DFT results

- methyl-functionalized amorphous SiO₂ (model of SiOCH) with 2.8 Si-CH₃/nm² and 1.4 OH/nm², reaction OH* + Hthd → thd* + H2O (Hthd = 2,2,6,6-tetramethyl-3,5-heptanedione (enol)), slab cell with a surface area of 1.45 nm²: r2SCAN+rVV10 (remark: this method missed its lab check on barriers; a higher saddle may lie on the way; one patch of a glass that a learned potential made; the slab may have a lower form) transition-state energy relative to the adsorbed state 1.85 eV, saddle-point energy relative to the isolated reactants 0.77 eV